| compound | case | functional | remark | adsorption energy E$_{ads}$ of the reactant (negative = exothermic) [eV] | reaction energy from separated reactants to separated products [eV] | energy of reaction ΔE$_r$ at the most favourable site studied (reactants and products both separated) [eV] | energy of the adsorbed products relative to the separated reactants, prior to desorption [eV] | energy required to desorb the gaseous product [eV] |
|---|---|---|---|---|---|---|---|---|
| OH-terminated α-cristobalite SiO$_2$(101) with 4.9 OH nm⁻² as single silanols | reaction Zr-O-H* + SiMe3(NMe2) → Zr-O-SiMe3* + HNMe2 (next cycle's ligand exchange; following O-H* + ZrCl4 → O-ZrCl3* + HCl and then O-ZrCl3* + H2O → O-ZrCl2(OH)* + HCl and then O-ZrCl2(OH)* + H2O → O-ZrCl(OH)2* + HCl and then O-ZrCl(OH)2* + H2O → O-Zr(OH)3* + HCl; the grafted Zr is bonded to one O and one OH of the surface), 1.63 nm² supercell | rev-vdW-DF2//r2SCAN+rVV10 | not checked against measurements | -0.85 | -0.90 | -1.00 | -1.25 | 0.35 |